DFT results

Ni$_2$BeSi (nickel beryllium silicide) in Fm$\bar{3}$m, cubic was studied in r2SCAN with the coupling to phonons, where its linear specific heat coefficient at the r2SCAN level equals 5.25 mJ/(mol K²).